First-principles data

compound, space group, case, theory, remark, result
Ge2 La3 Pd2, Immm, -, r2SCAN, -, average volume per atom 25.5 Å3/atom
Ca4LaSe5, -, "(001) film, about 15 Å thick ({100} on the underlying cubic axes), with Sr for the outermost Ca", SG4, -, calculated VBM–CBM gap 0.00 eV
O4 W1 Zn1, P2/c, -, r2SCAN, -, conduction-band effective mass 1.42 m_0
Ge3 Pd2 Sc2, Cmcm, -, r2SCAN, -, average volume per atom 17.6 Å3/atom
Ir1 Na1 S2 (11-20), P-3m1, 7.3 Å film, HISS, -, calculated direct band gap 1.806 eV
Al3 Cu1 Ni2 Y3 (10-10), P-62m, 6.0 Å film, PBEsol, -, work function Φ 2.98 eV
CaSb2F12, P-1, "sheet, 1 layer", MS1, doubtful: it includes the strain energy of another functional's geometry, formation energy per atom -2.59 eV atom⁻¹
Cr1 Mo3 Nb4 (110), P4/mmm, 9.0 Å film, MACE-MPA-0 (machine-learned potential), -, surface energy per unit area 2.43 J m-2
delafossite YCuO2, R-3m, "(10-10) surface, 5.1 Å film", LDA, doubtful: it includes the strain energy of another functional's geometry, surface energy per unit area 1.96 J m-2
Mn1 P1 Rb1, P4/nmm, -, PBEsol, -, formation energy per atom -0.43 eV atom⁻¹
Br4 Cl2 Rb3 Tl3, Cm, -, LDA, doubtful: it includes the strain energy of another functional's geometry, formation energy per atom -1.46 eV atom⁻¹
Zr2TiZn3, P4/mmm, "(101) surface, 6.1 Å film", vdW-DF3-opt1, doubtful: it includes the strain energy of another functional's geometry, surface energy per unit area 2.15 J m-2
Mo2 O10 Ti1 V1, P4, "tungsten substitutional on molybdenum, 1 in 4", PBEsol+DMFT, -, largest local d moment surviving at long times in the paramagnet 0.956 Bohr magnetons; largest unscreened (instantaneous) d-shell local moment 1.612 Bohr magnetons
Au3 Bi3 Sn1, -, "slab model of the (10-11) surface, about 14 Å thick (on the ordered crystal's own axes)", PBEsol, -, cell parameter a 7.496 Å; lattice constant b 7.496 Å; mean nearest-neighbour distance 2.809 Å; out-of-plane distance between the outermost atoms 11.40 Å
La6CN2O3, C2/m, "neutral La interstitial, 36-atom cell", PBEsol, -, average DOS within approximately ±0.4 eV of the Fermi level 0.330 states/eV per atom
Mn1 Pd4 Ti3, P4/mmm, -, PET-OMat-S (machine-learned potential), -, formation energy per atom -0.53 eV atom⁻¹